First-principles data

At the r2SCAN+U level, CsFeCr2O8 [C2/m] shows a Neel temperature of 8.0 K, a mean field temperature of 21 K, a Curie Weiss temperature of -25 K, a magnon bandwidth of 2.3 meV and a fastest magnon speed of 1.6 km/s. According to r²SCAN, Sr5NpN5 [C2] has an energy above hull of 40 meV/atom, a cohesive energy of 4.40 eV/atom, a density of 5.81 g/cm³ and a formation energy with spin-orbit coupling of -1.027 eV/atom. At the r2SCAN+rVV10 level, La2PtTe [P6_3/mmc] shows a mean Bader charge (La) of 1.56 e, a mean Bader charge (Pt) of -1.84 e and a mean Bader charge (Te) of -1.28 e. At the r²SCAN level, Y2Pt4CuSb3 [P-4m2] shows a reflectance (450 nm) of 42 %, a reflectance (550 nm) of 44 %, a reflectance (633 nm) of 43 % and a reflectance (650 nm) of 44 %. According to r²SCAN, HfTiCAs [P6_3mc] has a plasma frequency of 4.25 eV, a rms Fermi velocity of 3.91 ×10⁵ m/s, a resistivity times mean free path of 11.5 ×10⁻¹⁶ Ω m², a lowest plasma frequency of 3.20 eV, a highest plasma frequency of 4.69 eV and a resistivity times mean free path along best axis of 9.52 ×10⁻¹⁶ Ω m². According to r²SCAN, Ca2YPt2 [P4/mbm] has a states at the Fermi level of 0.71 per eV per atom. According to r2SCAN+rVV10, SrSbS2F [P4/nmm] has an electrons per atom (filled shells, F 2p) of 5.8 and a band centre from the valence band top (filled shells, F 2p) of -5.05 eV. According to r²SCAN, Zn2Ga4Sn [C2/m] has an interband ε2 (3 eV) of 7.8 and an interband ε2 (5 eV) of 1.6. According to r²SCAN, SrAu6Ge2 [P4/mmm] has a quadrupole coupling size (Ge) of 26.4 MHz and a highest NQR line (Ge) of 4.40 MHz. According to r²SCAN, Y4SbPS2 [P2/m] has a bulk modulus of 84 GPa. According to r²SCAN, YMnZn11 [C2/m] has an elastic constant (C11) of 150 GPa, an elastic constant (C12) of 57.2 GPa, an elastic constant (C13) of 53.1 GPa, an elastic constant (C22) of 153 GPa, an elastic constant (C23) of 72.3 GPa and an elastic constant (C33) of 164 GPa. According to r2SCAN+U, MnAlCrO4 [Imma] has a gap slope with pressure of -0.7 meV/GPa, a calculated gap slope with log volume of 0.14 eV, a log moment slope with log volume of 0.17 and a hydrostatic bulk modulus of 192 GPa.